Computed values

Calculations on Y$_6$P$_5$S [C2/m] with r2SCAN yield a modulus of rigidity of 65.9 GPa, an E of 160 GPa, a Poisson ratio of 0.21, a ρ of 4.41 g/cm3, a bulk modulus (K) of 92.0 GPa and a universal elastic anisotropy (A$_U$) of 0.38.
With r2SCAN, we obtain for ZrRh$_3$Ba$_4$O$_{12}$ [R-3m] a modulus of rigidity of 49.5 GPa, an E of 132 GPa, a Poisson ratio of 0.33, a ρ of 6.79 g/cm3, a bulk modulus (K) of 129 GPa and a universal elastic anisotropy (A$_U$) of 0.78.